Simulation summary

Q: What does DFT-r2SCAN give for a (0001)-oriented surface of α-Co [P6$_{3}$/mmc]?
A: The vacuum work function is 5.00 eV.
As measured, the (0001) surface of Co (P63/mmc) has a work function of 5.2 eV (single crystal, (0001) face, angle-resolved photoemission).

Q: What does DFT-r2SCAN give for a (10$\bar{1}$1)-oriented surface of Mn$_{4}$Co$_{3}$ [R$\bar{3}$]?
A: The vacuum work function is 4.00 eV.

Q: What does DFT-r2SCAN give for a (132)-oriented surface of Ca$_{2}$Zn$_{5}$Si [Cmcm]?
A: The vacuum work function is 3.70 eV.

Task: estimate the DFT-PBEsol result for a (210)-oriented surface of Ta$_{4}$MoAs$_{4}$ [I4/m].
Answer: vacuum work function 3.93 eV

Task: estimate the r2SCAN+rVV10 result for a (111)-oriented surface of Ca$_{3}$Au$_{2}$Bi$_{2}$ [Cmmm].
Answer: vacuum work function 3.62 eV

Q: What does r2SCAN+rVV10 give for a (11$\bar{2}$0)-oriented surface of K$_{2}$Si [R$\bar{3}$m]?
A: The vacuum work function is 2.44 eV.

Task: estimate the DFT-r2SCAN result for a (110)-oriented surface of Ta$_{3}$Ge [P4$_{2}$/n].
Answer: vacuum work function 3.74 eV

Q: What does DFT-r2SCAN give for a (001)-oriented surface of Zr$_{5}$Hg$_{3}$ [P4/mmm]?
A: The vacuum work function is 3.71 eV.

Task: estimate the DFT-r2SCAN result for a (110)-oriented surface of Ti$_{2}$VPd [P4/mmm].
Answer: vacuum work function 4.06 eV

Task: estimate the r2SCAN+rVV10 result for the (151) surface of Fe5Ni [Cmmm].
Answer: vacuum work function 4.47 eV

Q: What does r2SCAN+rVV10 give for a (101)-oriented surface of LaAg$_{2}$Bi$_{2}$ [P4/nmm]?
A: The vacuum work function is 3.63 eV.

Task: estimate the DFT-r2SCAN result for a (010)-oriented surface of La$_{3}$Pd$_{2}$Cu$_{3}$ [Cmcm].
Answer: vacuum work function 2.81 eV

Task: estimate the DFT-r2SCAN result for a (100)-oriented surface of Mn$_{11}$Sn$_{8}$ [Pnma].
Answer: vacuum work function 4.23 eV

Task: estimate the DFT-r2SCAN result for a (132)-oriented surface of Al$_{7}$Ti$_{8}$SbN$_{16}$ [P$\bar{1}$].
Answer: vacuum work function 2.73 eV

Q: What does DFT-r2SCAN give for a (010)-oriented surface of Ca$_{2}$Rh$_{3}$Ge$_{5}$ [Ibam]?
A: The vacuum work function is 3.97 eV.

Q: What does DFT-r2SCAN give for a (11$\bar{1}$)-oriented surface of Ta$_{2}$NbC$_{2}$ [C2/c]?
A: The vacuum work function is 3.61 eV.